Calculated properties

PBEsol run on Co3Si (P6_3/mmc, No. 194), uniaxial [1-100] strain of +3% finished: volume = 10.2 Å3/atom
PBEsol run on O8Sr6Ta (Fm-3m, No. 225), (001)-plane biaxial strain: -1% finished: volume = 16.9 Å3/atom